First-principles data

formula; symmetry; system; functional; remark; result
step in which adsorbed CH2CH(O)CHC and adsorbed O react to give adsorbed CHCH(O)CHC and adsorbed OH on Ir(111); -; -; RPBE//rev-vdW-DF2; a much lower path may exist; Ea relative to separately adsorbed reactants 1.48 eV
4H-silicon carbide; -; substitutional Cr on the Si site (Cr_Si), 4H polytype, charge 0, spin 1, on the quasi-cubic site of Si, about C3v symmetry, nucleus: Si with 4 C at 1.88 to 1.90 Å, 3.12 Å from the atom with the most spin, mean of 3 alike; HSE06; the isotropic part lacks core polarization; "isotropic hyperfine constant a(²⁹Si) -13.0 MHz; anisotropic ²⁹Si hyperfine constant b (A∥ = a + 2b) -1.11 MHz"
BaIr2In9; P6/mmm; r2SCAN-relaxed structure; PBEsol + Boltzmann transport with a constant mean free path; the same calculation in r2SCAN missed its lab check; "effective carrier density derived from the magnitude of the averaged Hall coefficient at 295 K 0.604 ×10²² cm⁻³; Hall-effect mobility at 295 K per nm of carrier mean free path 2.39 cm²/(V s)"
α-calcium fluoride; -; H at an interstitial site adjacent to substitutional O on the F site (H_i–O_F), charge 0, atom: O with 1 H at 0.97 Å, 4 Ca at 2.40 Å and 6 F at 2.69 to 2.82 Å, part of the defect; r2SCAN ΔSCF; such values missed their lab check; "O 1s core-level shift with respect to O_F in the -1 charge state 4.00 eV; initial-state contribution to the O 1s core-level shift relative to substitutional O on the F site in charge state -1 2.97 eV; final-state contribution to the O 1s core-level shift relative to O on the F site in charge state -1 1.03 eV"
single N-for-O substitution in an amorphous InGaZnO4 model obtained by cooling at 270 K ps⁻¹; -; O site, original bond lengths 1.93 Å (Zn), 2.06 Å (In), 2.13 Å (In); r2SCAN; "a learned potential made the glass; not checked against measurements, and a related check on crystals missed; a single hole may be bound too weakly; one site in one model"; "(0/−) defect level below the bottom of the conduction band -0.32 eV; (0/−) defect level above the top of the valence band 1.65 eV"
Si (silicon); -; Pt at an interstitial site (Pt_i), neutral charge state, defect density 1×10²⁰ cm⁻³; PBEsol (partly with r2SCAN force constants) + T-matrix and Boltzmann transport; "the same calculation in r2SCAN missed its lab check; from a small supercell, whose images affect the defect strongly; rough, as an atom is too loosely held to be harmonic; rough, as it relaxed to another structure than r2SCAN's; that move may be an artifact of one k-point; rough, as its distortion may be an artifact of one k-point"; "suppression of the phonon thermal conductivity at 300 K 73 %; increase in inverse thermal conductivity at 300 K 20 m K/kW"
CNH* → NH* + C* on Al-terminated Al3Ti(110); -; -; RPBE//rev-vdW-DF2; -; activation energy from the adsorbed reactant 0.66 eV
gas-phase reaction Hf(N(CH3)2)3Cp + SiH3NHSiH3 → Hf(N(SiH3)2)(N(CH3)2)3 + CpH; -; "second reactant: a molecular model of an imide bridge; surface modeled: silicon nitride"; ωB97M-V//ωB97X-D3(BJ); not checked against measurements; "enthalpy of reaction at 298 K 51.9 kJ mol⁻¹; ΔG of reaction at 100 °C and 1 bar 50.9 kJ mol⁻¹; ΔG of reaction at 200 °C and 1 bar 50.9 kJ mol⁻¹; ΔG of reaction at 300 °C and 1 bar 51.0 kJ mol⁻¹; ΔG of reaction at 400 °C and 1 bar 51.1 kJ mol⁻¹"
germanium (space group Fd-3m) with a substitutional thallium concentration of 1.4×10²¹ atoms/cm³ (3.12 at.%); -; regularly spaced neutral dopants, constrained to the pristine r2SCAN cell, no SO coupling, CBM assigned to the L point; LAK on r2SCAN geometries; not checked against measurements; valence band maximum relative to the Fermi level in the undoped crystal with the same hole density and a uniform neutralising background 0.484 eV
the aqueous cleavage of the Si-Si bond of Si(SiH3)2F-SiH3 (a cluster model of silicon) by OH⁻; -; 3 further explicit waters, etchant at 1 mol/L, associative path; r2SCAN-D4/SMD//B3LYP-D4; "this method missed its lab check; no saddle was found, so a constrained structure stands in for it"; Gibbs free energy of TS2 (Si–Si bond cleavage) relative to the separated reactants at 25 °C 17.6 kJ mol⁻¹
bare Mo(110); -; "reaction Mo(NtBu)2(NMe2)2 → C12H29MoN4* + H* (by C-H scission; Mo(NtBu)2(NMe2)2 = bis(tert-butylimido)bis(dimethylamido)molybdenum), 1.54 nm² cell"; RPBE//r2SCAN+rVV10; not checked against measurements; reaction energy from the separated reactants to the adsorbed products, with the surface annealed -1.19 eV
the gas-phase dissociative ionization e⁻ + RuO2(OH) → RuO2 + OH⁺ + 2 e⁻; -; -; r2SCAN-D4//ωB97X-D3(BJ); not checked against measurements; thermochemical threshold Eth(0 K) 16.77 eV
self-supporting (110)-cut sheet of orthorhombic HfO2 (polar space group Pmn2_1, No. 31) made up of 5 layers of cations; -; indices based on a 3.4 × 5.1 × 3.8 Å unit cell, F substituted for 2 O per 47 Å² on each face, 2 F per O removed; r2SCAN+rVV10; not checked against measurements; "ECoN in cation layer 1 from the surface (mean of both sides) 5.9; ECoN in cation layer 2 from the surface (mean of both sides) 6.6; ECoN in cation layer 3 from the surface (mean of both sides) 6.7"
CoCp2 adsorbed on bare Ru(0001); -; coverage 0.99 per nm², intact; r2SCAN+rVV10; -; "length of the shortest adsorbate-to-surface C-Ru bond 2.26 angstrom; largest change in Co-C bond length on adsorption 0.081 angstrom; largest change in C-C bond length on adsorption 0.046 angstrom"
a Ge vacancy near the interface of pseudomorphic Si0.75Ge0.25 on Si(001); -; 4.9 Å into the Si0.75Ge0.25 from interface 1, at a site bonded to 1 Ge + 3 Si; HSE06; "one site in one model; this method missed its lab check"; "disproportionation energy U_eff for 2 D^q → D^(q+1) + D^(q−1), q = +1 0.06 eV; disproportionation energy U_eff for 2 D^q → D^(q+1) + D^(q−1), q = 0 0.67 eV; disproportionation energy U_eff for 2 D^q → D^(q+1) + D^(q−1), q = -1 0.21 eV"
free-standing (100)-cut slab of Pbca TiO2 (brookite) containing 6 layers of metal atoms; -; indexed with a = 9.2 Å, b = 5.4 Å, c = 5.1 Å, coverage of 1 H2O per 28 Å² on each surface; PBEsol on r2SCAN+rVV10 geometries; "not checked against measurements; sensitive to the arrangement of H"; absolute vacuum-level difference between the two surfaces 0.00 eV
isolated neutral Cd–La atom pair; -; lowest electronic state found, head-on collision, vs. center-of-mass energy; scalar-relativistic MP2; "not checked against measurements; less sure, as one determinant describes the pair poorly"; classical turning point at 3 eV 2.217 angstrom
freestanding Al2O3 thin film with (100) surfaces and 8 cation layers derived from the bulk θ structure (C2/m); -; pristine surface, indexed using lattice parameters 11.8, 2.9 and 5.6 Å; r2SCAN+rVV10; not checked against measurements; "tensile surface stress along the 2.90 Å in-plane lattice vector (compression negative) 3.90 N/m; surface stress σs perpendicular to the 2.90 Å cell vector (negative if compressive) 1.83 N/m; absolute off-diagonal component of the surface stress tensor, with one axis along the 2.90 Å cell edge 0.00 N/m"
first intermediate in the aqueous cleavage of the Hf-O bond of Hf(OH)3-OTi(OH)3 (a cluster model of doped or mixed HfO2) by HCl; -; "3 further explicit waters, etchant at 1 mol/L, its parts already together, a path on which the metal first binds the new group; at this point: with the bond whole and a new group other than water on the metal"; ωB97M-V/SMD//B3LYP-D4; -; "Wiberg bond order between the central Hf and the leaving O 0.70; IAO partial charge of the central Hf 1.62 e; net atomic charge of the leaving O from IAO population analysis -0.75 e; Wiberg bond index of the newly formed Hf–Cl bond 0.64"
rutile TiO2 with 1 La for Ti and 1 F for O in 8 formula units; -; lowest arrangement found, stress-free, space group P1; PBEsol; "not checked against measurements; the rutile cell is partly reconstructed"; "lowest Γ-point optical phonon frequency (24-atom cell, no LO-TO splitting) 79 1/cm; highest long-wavelength optical phonon frequency (24-atom cell, no longitudinal-transverse splitting) 816 1/cm"
bond scission of adsorbed CHCHCHCHCHC that gives CHCHCCHCHC* and H* on cobalt (0001); -; -; optB88-vdW//rev-vdW-DF2; not checked against measurements; reaction energy for separately adsorbed reactants and products 0.13 eV
bare (110) face of RuAl; -; "surface Ru atom (bonded to 6 Al and 4 Ru, and to N of the adsorbate; 0.2 Å above the adsorbate-free surface's top heavy atom) beside intact adsorbed N2O, surface coverage 1.00 nm⁻²"; RPBE ΔSCF on r2SCAN+rVV10 geometries; "its lab check passed, but had no case like this; at best metastable, as a reacted form is lower"; Ru 3d5/2 core-level shift with respect to the substrate line 0.72 eV
grain-boundary In in fcc Cu, S11 (113)[1-10] symmetric tilt boundary; -; substitutional at the most open Cu site, one solute per 0.85 nm²; r2SCAN; this method missed its lab check; segregation energy relative to a substitutional site in bulk Cu (negative = favorable segregation) -0.38 eV
a-SiO2 slab with 4.1 surface OH per nm²; -; "reaction O-[C4H12NSi]* + Hf(OtBu)4 → O-Hf(OtBu)3* + [C4H12NSi]OtBu (Hf(OtBu)4 = tetrakis(tert-butoxo)hafnium) at a full inhibitor layer of bis(dimethylamino)dimethylsilane (bound by SiMe2(NMe2)2 + H* → SiC4H12N* + C2H7N; 2.1 per nm²), surface cell area 1.45 nm², p = 10 Pa"; transition-state theory on r2SCAN+rVV10; "not checked against measurements; crowded by its periodic images; one patch of a glass that a learned potential made; the slab has a lower form; with estimated vibrations"; "lg(A/s⁻¹) for the forward reaction of the adsorbed reactant, T = 250 °C 10.8; log10 of the surface reaction rate constant relative to the adsorbed state, k in s⁻¹, T = 250 °C -17.6"